trigonal Ta<sub>2</sub>VO<sub>6</sub> [P-31m, #162]
functional: r²SCAN+U
largest magnetic moment from the spin density integrated over an atomic sphere: 2.31 Bohr magnetons

monoclinic Ba<sub>2</sub>SrTc<sub>2</sub>N<sub>6</sub> [C2/m, #12]
functional: HSE
calculated smallest direct gap: 2.87 eV
calculated E<sub>g</sub> (with SOC): 2.68 eV

HfCoAl3 [Pnma]
functional: r²SCAN
average volume per atom: 15.6 Å^3/atom

monoclinic FrRbAt<sub>2</sub>O<sub>6</sub> [Pm, #6]
functional: r²SCAN
electron band mass: 0.47 m_0